Simulation summary

* wurtzite Al0.75Sc0.25N with Zr on 6.25% of the cation sites and compensating vacancies on 2.08% of the cation sites, (0001) film at -1% biaxial strain, one quasi-random Al32Sc12Zr3N48 cell: r2SCAN+rVV10 CN_eff(N) 3.7, average bond length of N 1.935 Å